Calculated properties

* CdS (P6₃mc), In solute atom at an Cd lattice site near the I2 SF on (0001), q = +1: HSE06 on r2SCAN geometries (remark: not checked against measurements) dopant segregation energy at the site closest to the fault plane, taken from the side of the polar fault with the lower dopant energy, negative values meaning segregation is favored 0.044 eV, dopant segregation energy at the most favorable site near the fault, taken from the side of the polar fault with the lower dopant energy, negative values meaning segregation is favored 0.008 eV